Computed values

one Ni atom on free-standing monolayer 1H-MoS2 with O substituting both S atoms of one column / r2SCAN+rVV10 (remark: this method missed its lab check) / energy relative to the free atom (at the transition state for passing through) 0.74 eV / energy relative to bulk Ni (at the transition state for passing through) 5.59 eV / energy relative to an adatom on the pristine sheet (at the transition state for passing through) 4.02 eV
the gas-phase ion-pair formation e⁻ + C2F4 → C2F3⁺ + F⁻ + e⁻, parent molecule: tetrafluoroethylene / CCSD(T)//ωB97X-D3(BJ) (remark: not checked against measurements; a ground state's spin is unsure) / thermochemical threshold energy at 0 K 12.17 eV
Se-doped wurtzite Zn0.67Mg0.33O (8.33% anion substitution), cell and ions relaxed to zero stress, single Zn32Mg16O44Se4 SQS cell / r2SCAN meta-GGA (remark: not checked against measurements) / lattice constant a 3.305 Å / lattice constant c 5.282 Å
BCl3 on an initially clean (110) surface of GaAs, undissociated, 0.74 molecules/nm² / ωB97M-V//r2SCAN+rVV10 (remark: the same calculation in r2SCAN+rVV10 missed its lab check) / adsorption energy (negative if bound) -1.13 eV
the gas-phase dissociation Si2H5Cl → Si2H5 + Cl, parent molecule: chlorodisilane / PBE0-D3(BJ)//ωB97X-D3(BJ) (remark: not checked against measurements) / bond dissociation energy at 0 K 4.43 eV
monoclinic HfO2 [P21/c], Al on Hf's site next to N on O's site, in its lowest form at each charge / DD-r2SCAN (remark: not checked against measurements) / lowest principal value of the elastic dipole (positive if it expands the crystal) (charge +2, Fermi level at the valence band top) -8.4 eV / middle principal value of the elastic dipole (positive if it expands the crystal) (charge +2, Fermi level at the valence band top) 0.7 eV / highest principal value of the elastic dipole (positive if it expands the crystal) (charge +2, Fermi level at the valence band top) 3.1 eV
a-SiO2 slab with 4.1 surface OH per nm², (cyclopentadienyl)tris(dimethylamido)hafnium adsorbed on a full inhibitor layer of 1,3-dimethylimidazol-2-ylidene (bound by IMe + H* → C5H9N2*; 0.7 per nm²), lateral cell area 1.45 nm², under 10 Pa of gas / transition-state theory on r2SCAN+rVV10 (remark: not checked against measurements; one patch of a glass that a learned potential made; the slab has a lower form; with estimated vibrations) / log10 of the equilibrium fractional coverage by the intact molecule, ignoring reactions (250 °C) -9.7
In⁺ + AsH3 dissociation channel of gaseous In(AsH3)⁺ / ωB97M-V//ωB97X-D3(BJ) (remark: not checked against measurements) / dissociation energy at 0 K 0.53 eV
wurtzite AlN [P6_3mc, no. 186], Ni interstitial defect, in the most stable geometry along its diffusion pathway / DFT (PBEsol) (remark: the supercell may bias an open shell's anisotropy; not checked against measurements) / lowest principal value of the elastic dipole (positive if it expands the crystal) (charge +2, Fermi level at the valence band top) 5.7 eV / middle principal value of the elastic dipole (positive if it expands the crystal) (charge +2, Fermi level at the valence band top) 5.7 eV / highest principal value of the elastic dipole (positive if it expands the crystal) (charge +2, Fermi level at the valence band top) 17.6 eV
TiBr4 + H2O2 → Ti(OOH)Br3 + HBr (gas-phase protonolysis) / ωB97M-V//ωB97X-D3(BJ) / Eckart tunneling factor at the highest transition state (100 °C) 1.4 / Eckart tunneling factor at the highest transition state (200 °C) 1.2 / Eckart tunneling factor at the highest transition state (300 °C) 1.2 / Eckart tunneling factor at the highest transition state (400 °C) 1.1
polar orthorhombic (Pca21) Hf0.5Zr0.5O2 with Ca on 3.12% of the cation sites and compensating vacancies on 1.56% of the O sites, (111)-oriented film at +2% epitaxial strain, biaxial, one Zr16Hf15CaO63 special quasirandom structure, uniform switching through the Pbcm phase, oxygen ions passing through the cation planes / r2SCAN+rVV10 / mean travel of the anions relative to the cations 0.753 Å / effective charge of an anion over its travel -2.02 e
an isolated pair of neutral Li and Ga atoms, lowest electronic state found / scalar-relativistic r2SCAN / energy of the next electron configuration found above the lowest (0.07 Å apart) 0.94 eV / energy of the next electron configuration found above the lowest (0.1 Å apart) 0.86 eV / energy of the next electron configuration found above the lowest (0.125 Å apart) 0.99 eV / energy of the next electron configuration found above the lowest (1.5 Å apart) 0.99 eV / energy of the next electron configuration found above the lowest (1.6 Å apart) 0.70 eV / energy of the next electron configuration found above the lowest (1.8 Å apart) 0.18 eV
bilayer of α-In2Se3 (fourfold side up) on α-In2Se3 (fourfold side down) with its upper layer shifted 5/6 of the cell's long diagonal from AbBcA AbCcA stacking, sites lettered from the bottom, anions in capitals, AbBcA BcAaB is at 1/3 / r2SCAN+rVV10 (remark: not checked against measurements) / energy relative to AbBcA BcAaB stacking 61.00 meV per unit cell / interlayer spacing between the facing atomic planes 3.423 Å
organosilicate glass (SiCOH) with CH3/Si = 1 (Si22C22O33H66 model), reaction Si-O + HCl → Si-Cl + H-O of one molecule with one Si-O bond, site selected as typical, Si–O distance 1.63 Å, first shell of 3 O and 1 C for the attacked Si and 2 Si for the leaving O, Si–O–Si = 133° / rev-vdW-DF2 on r2SCAN+rVV10 geometries (remark: barely checked against measurements; the glass is a bond-switching model; probably about 0.2 eV too low, to judge by coupled cluster on molecules) / transition-state energy (relative to the free gas and the empty glass) 1.20 eV / activation barrier (from the molecule's lowest state beside the bond) 1.21 eV
decomposition step of surface-bound cyclic CCHCHCHCH to cyclic CCCHCHCH plus adsorbed H on Rh(211) / r2SCAN+rVV10//rev-vdW-DF2 (remark: the same calculation in rev-vdW-DF2 missed its lab check; the slab's lower magnetic state isn't used) / activation barrier from the adsorbed reactant 0.91 eV
clean c-TaN(100) with a distorted structure, O atom (in C3H5O2; bonded to C, and to Ta of the surface; one of 2 alike) of reacted EtCOOH (split into C3H5O2 (on Ta) and H (on Ta)), adsorbed at an areal density of 0.65/nm² / PBEsol ΔSCF on r2SCAN+rVV10 geometries (remark: its lab check passed, but had no case like this; the thin slab distorts; the surface is metastable, as it has a lower form; the slab is probably too thin, so it may be 0.4 eV off; other products may be lower) / core-level O 1s binding energy (from the Fermi level, calibrated to one measured line) 532.49 eV
wurtzite-type Al0.67Sc0.33N containing Hf at 12.5% of cation sites and charge-balancing cation vacancies at 4.17% of cation sites, unstressed single-domain crystal, disorder represented by a single Al24Sc16Hf6N48 quasirandom cell / r2SCAN meta-GGA (remark: not checked against measurements) / piezoelectric constant e31 -0.70 C/m² / piezoelectric constant e15 -0.11 C/m² / piezoelectric constant e31,f of a clamped film -3.20 C/m²
the gas-phase reaction SiF4(PH3) → SiF4 + PH3 / PBE0-D3(BJ) (remark: a ligand is only loosely held) / Si-P distance to the leaving ligand in the reactant 3.681 Å / total Wiberg-Mayer bond order to the leaving ligand 0.04 / Bader charge on the leaving ligand in the reactant 0.03 e / electronic dissociation energy to unrelaxed fragments 10 kJ/mol
a-Ta2O5 slab with 4.7 surface OH per nm², reaction O-H* + HfCl4 → O-HfCl3* + HCl at a full inhibitor layer of acetylacetone (enol) (bound by Hacac + OH* → C5H7O2* + H2O; 3.1 per nm²), less one molecule per cell,, cell footprint 1.27 nm² / r2SCAN+rVV10 (remark: not checked against measurements; one patch of a glass that a learned potential made; the slab has a lower form) / reaction energy (from the separated reactants to the adsorbed products) -1.80 eV / reaction energy (from the separated reactants to the separated products) -1.46 eV
an adatom of Hf on free-standing monolayer 2H-MoSe2 / rev-vdW-DF2 (remark: such values missed their lab check) / transition level above valence band (+2/+1) -0.25 eV / transition level below conduction band (+2/+1) 1.75 eV / transition level relative to the vacuum level (+2/+1) -5.79 eV
amorphous Si3N4 with 4.3 NH2 and 4.3 NH per nm², reaction N-H* + MoCl5 → N-MoCl4* + HCl at a full inhibitor layer of hexafluoroacetylacetone (enol) (bound by Hhfac + NH2* → C5HO2F6* + NH3; 1.7 per nm²), 1.16 nm² cell, gas at 10 Pa / transition-state theory on optB88-vdW//r2SCAN+rVV10 (remark: not checked against measurements; its edge-sharing tetrahedra may be unusually reactive; one patch of a glass that a learned potential made; the slab has a lower form; with estimated vibrations) / log10 of the net rate per site in s⁻¹, ignoring competing reactions (250 °C) -6.9 / log10 of the net rate per site in s⁻¹, ignoring competing reactions (400 °C) -5.6 / log10 of the net rate per site in s⁻¹, ignoring competing reactions (550 °C) -4.8
AlClF2 adsorbed on the Al-terminated Al3Ta(110) surface / rev-vdW-DF2 (remark: this method missed its lab check on binding energies) / harmonic free energy of adsorption at 10 Pa (200 °C) -1.12 eV / harmonic free energy of adsorption at 10 Pa (300 °C) -0.85 eV / harmonic free energy of adsorption at 10 Pa (400 °C) -0.59 eV
Σ5 (210)[001] symmetric tilt CSL boundary in L1₂ Al3Sc with Sc substituted by Ta, replacing the most tightly squeezed scandium atom, one solute atom for every 1.12 nm² / r2SCAN meta-GGA (remark: not checked against measurements) / segregation energy from a substitutional site in bulk Al3Sc (negative if bound) -0.14 eV
diamond cubic Si [Fd-3m, no. 227], complex formed by a B substitutional and a Pt substitutional, charge 0, spin 1/2, about C3v symmetry, nucleus: Si with 4 Si at 2.35 to 2.40 Å, 3.64 Å from the atom with the most spin, mean of 3 alike / DD-PBE0 on HSE06 geometries (remark: the isotropic part lacks core polarization) / isotropic ²⁹Si hyperfine coupling a -30.3 MHz / axial ²⁹Si hyperfine coupling b (A∥ = a + 2b) -5.56 MHz
Ru(0001), with a quarter layer of O in hcp hollows (2×2), N atom (bonded to 2 C and Si, and to Ru of the surface) of intact adsorbed SiH3(NMe2), coverage 0.99 per nm² / RPBE ΔSCF on r2SCAN+rVV10 geometries (remark: its lab check passed, but had no case like this; at best metastable, as a reacted form is lower) / core-level N 1s binding energy (from the Fermi level, calibrated to one measured line) 399.12 eV
bulk InAs (F-43m) in which Al substitutes for 6.25% of the In (N_Al = 1.1×10²¹ cm⁻³), neutral dopant repeated periodically, cell clamped at the dopant-free r2SCAN+rVV10 lattice, SO coupling ignored / r2SCAN meta-GGA (remark: the same calculation in HSE06 missed its lab check) / calculated change in the band gap on doping (between the host-like band edges) 0.064 eV
α-Ge, vacancy, at the measured lattice, charge -3, spin 1/2, about C1 symmetry, nucleus: Ge with 4 Ge at 2.45 to 2.48 Å, 7.53 Å from the atom with the most spin / DD-PBE0 on HSE06 geometries (remark: probably depends on the cell's size; sensitive to the k-mesh) / net spin on the atom (in its Voronoi cell) 0.028 electrons
aqueous conversion of [Cu(CHO2)(H2O)5]⁺ (octahedral, doublet, ligand bound by 1 carboxyl O) to [Cu(CHO2)(H2O)3]⁺ (square planar, doublet, ligand bound by 1 carboxyl O), balanced by liquid water; ligand, in any protonation state: formate / LC-ωPBE-D3(BJ)/SMD//B3LYP-D4 with no outer waters (remark: not checked against measurements) / standard Gibbs energy change at 25 °C 3.1 kJ/mol
In-Ga-Zn oxide (amorphous, 4:2:3 metal atomic ratio), Ga atom (bonded to 4 O; 2.83 Å from the defect) at interstitial H (charge -1; as a hydroxyl; nearest metals Zn at 2.6 Å, In at 2.6 Å, In at 2.7 Å, Ga at 2.8 Å and Ga at 3.1 Å) / r2SCAN meta-GGA (remark: not checked against measurements; a learned potential made the glass; it may ionize in a larger cell; metals trap two of the electrons, and in HSE06 such forms are almost never as stable as charge +1; without the cell's charged background, about 0.2 eV higher per unit of positive charge; with the core hole its sign may differ) / initial-state Ga 1s binding-energy shift (relative to its element's mean in the defect-free film) -0.01 eV / initial-state Ga 1s binding-energy shift (relative to the same atom without the defect) 0.11 eV
RuO4 on am-Al2O3 with a surface OH concentration of 7.2×10¹⁴ cm⁻², undissociated, 0.90 molecules/nm² / r2SCAN+rVV10 (remark: one small patch, and a learned potential made the glass; the surface is metastable, as it has a lower form) / net Bader charge on the adsorbate -0.12 e / vacuum level shift on adsorption 0.01 eV
gaseous GeI4 / PBE0-D3(BJ) / dipole moment 0.00 D / HOMO energy -7.80 eV / calculated HOMO-LUMO gap 4.25 eV / zero-point energy 7.8 kJ/mol / standard entropy at 298 K 414 J/(mol K) / harmonic wavenumber of the strongest infrared band 268 cm-1
solid C9H21O3Sb (SMILES CC(C)[O][Sb]([O]C(C)C)[O]C(C)C), molecular solid, Pbca (No. 61), 8 formula units per unit cell / rev-vdW-DF2 (remark: this method missed its lab check on differences between like compounds; this functional's sublimation energies depend on the pseudopotentials) / static sublimation energy (no vibrations) 106.7 kJ/mol / sublimation enthalpy at 298 K (estimated as the static energy minus 2RT) 101.7 kJ/mol / energy to separate the crystal into unrelaxed molecules 115.8 kJ/mol / energy change of a free molecule on relaxing from its shape in the crystal -9.2 kJ/mol